First-principles data

Formula & Symmetry & Functional & Remark & ΔE_mix vs. Pm-3m MgY3O and Pm-3m MgIn3O [meV/atom] \\
\hline
MgY2InO & P4/mmm & r²SCAN+rVV10 & doubtful: it includes the strain energy of another functional's geometry & -240.3 \\
MgYIn2O & P4/mmm & r²SCAN+rVV10 & doubtful: it includes the strain energy of another functional's geometry & -306.3 \\